{"formula": "Pt4SeS3", "sg": "Pm-3m", "xc": "GFN1-xTB (tight binding)", "remark": "doubtful: the cell and its end members may not have kept one structure", "ΔE_mix vs. Fm-3m PtS and Fm-3m PtSe [meV/atom]": 7.123}